Simulation summary

BEEF-vdW run on TaPtS2Se2 [Cm] finished: formation enthalpy = -0.58 eV atom⁻¹
LDA run on ordered InSe0.5S0.5 [P63mc], 2D form, layer count 1 (remark: doubtful: it includes the strain energy of another functional's geometry) finished: formation enthalpy = -0.52 eV atom⁻¹
r²SCAN+rVV10 run on NiPtBi2 [P-3m1] finished: formation enthalpy = -0.14 eV atom⁻¹
r²SCAN run on VWGe4 [C2/m] finished: formation enthalpy = 0.00 eV atom⁻¹
PBEsol run on La3Ti2N6 [I4/mmm] finished: formation enthalpy = -1.52 eV atom⁻¹
HSE06 run on MgYRh [P-62m] (remark: doubtful: it includes the strain energy of another functional's geometry) finished: formation enthalpy = -0.76 eV atom⁻¹
PBEsol run on Au8Ag2InSn [C2/m] finished: formation enthalpy = -0.09 eV atom⁻¹
vdW-DF2 run on ordered Mg0.5Zn0.5Si0.5Ge0.5O3 [Cm] finished: formation enthalpy = -2.11 eV atom⁻¹
MACE-MPA-0 (machine-learned potential) run on Hf3GeN2 [P63/mmc] finished: formation enthalpy = -1.35 eV atom⁻¹
PBEsol run on La4SOSe4 [Amm2] finished: formation enthalpy = -2.28 eV atom⁻¹
TM run on Zr7TiSi4 [Amm2] (remark: doubtful: it includes the strain energy of another functional's geometry) finished: formation enthalpy = -0.87 eV atom⁻¹
PBEsol run on CdMgZn4O6 [Cm] finished: formation enthalpy = -1.60 eV atom⁻¹
HSE06 run on KInTe2 [I-42d] finished: formation enthalpy = -0.80 eV atom⁻¹
LDA run on Mn3Co2IrSi6 [C2/m] (remark: doubtful: it includes the strain energy of another functional's geometry) finished: formation enthalpy = -0.55 eV atom⁻¹
rVV10 run on ZrSnSe4 [Imm2] finished: formation enthalpy = -0.80 eV atom⁻¹
SevenNet-l3i5 (machine-learned potential) run on SrLaGaO4 [I4mm] finished: formation enthalpy = -2.72 eV atom⁻¹
PBEsol run on Pb5Ge3O11 [P3] finished: formation enthalpy = -1.45 eV atom⁻¹
r²SCAN+SOC run on HfCuGe2 [P4/nmm] (remark: doubtful: it includes the strain energy of another functional's geometry) finished: formation enthalpy = -0.41 eV atom⁻¹
MACE-MPA-0 (machine-learned potential) run on Hf2Ti2Cr3N7 [R3m] finished: formation enthalpy = -1.18 eV atom⁻¹
SG4 run on Ba2Au3 [Cmcm] (remark: doubtful: it includes the strain energy of another functional's geometry) finished: formation enthalpy = -0.60 eV atom⁻¹
LDA run on RuPSe [P21/c] (remark: doubtful: it includes the strain energy of another functional's geometry) finished: formation enthalpy = -0.54 eV atom⁻¹
PBEsol run on Ag4AuSnBiSb [I212121] finished: formation enthalpy = 0.06 eV atom⁻¹
r²SCAN run on Zr3TiPt4Pd8 [I4/mmm] finished: formation enthalpy = -0.90 eV atom⁻¹
PBEsol run on ordered NaTa0.5Nb0.5O3 [R3] finished: formation enthalpy = -2.63 eV atom⁻¹